{"formula": "Li4BiS2Br3", "sg": "R-3m", "xc": "r2SCAN+D4", "density ρ [g/cm3]": 4.32, "formation energy with respect to competing phases [meV/atom]": 3}
{"formula": "TiBeAs", "sg": "I4/mmm", "xc": "r2SCAN", "G [GPa]": 68, "Young modulus [GPa]": 175}
{"formula": "LiMnFeO3", "sg": "Cc", "xc": "r2SCAN+U", "formation energy [eV atom⁻¹]": -1.9}
{"formula": "CuFe3S5", "sg": "P2_1", "xc": "r2SCAN", "magnetic moment per atom [μ_B/atom]": 0.0}